Computed values

mBEEF predicts that O substituting for N (site 5 of 8) in Hf3Zr2V3N8 (R3m) (4.17% O) has a DOS near E$_F$ (about ±0.4 eV) of 0.449 states/eV per atom, a spin polarisation of the electronic states near the Fermi level of 34.37 % and a highest spin magnetic moment among all atomic sites of 1.970 μB.